DFT results

the first intermediate in the aqueous cleavage of the Si-Ge bond of SiH2(GeH3)-GeH3 (a cluster model of SiGe) by F⁻ (4 further explicit waters, etchant at 1 mol/L, associative path; at this point: adduct) was studied in B3LYP-D4/C-PCM, where its length of the Si–Ge bond to the leaving group equals 2.394 Å, its new Si–F bond length equals 1.824 Å and its ∠(new ligand–central atom–leaving group) equals 92 °.
the third intermediate in the aqueous cleavage of the Si-Ge bond of SiH-Ge at a corner of a ten-atom cage cut from silicon and capped with H, as on a (111) face, with Si elsewhere (a cluster model of SiGe) by F⁻ (3 further explicit waters, etchant at 1 mol/L, associative path; at this point: with the bond broken and a new group on the center) was studied in B3LYP-D4/C-PCM, where its length of the Si–Ge bond to the leaving group equals 4.450 Å.
the 2nd intermediate in Si-Ge cleavage with NH2O⁻(aq) as the etching species and the Si(OH)3-GeH3 cluster standing in for SiGe (3 further explicit waters, etchant at 1 mol/L, associative path; at this point: with the bond broken and a new group on the center) was studied in B3LYP-D4/C-PCM, where its length of the Si–Ge bond to the leaving group equals 4.172 Å.
the third transition state (TS3) on the pathway in which NH2O⁻ attacks Si(GeH3)2(OH)-GeH3 (a cluster representing SiGe) in water and cleaves its Si–Ge bond (3 further explicit waters, etchant at 1 mol/L, associative path; at this point: H transfer) was studied in B3LYP-D4/C-PCM, where its length of the Si–Ge bond to the leaving group equals 4.119 Å and its imaginary frequency (absolute value) equals 1285 cm^-1.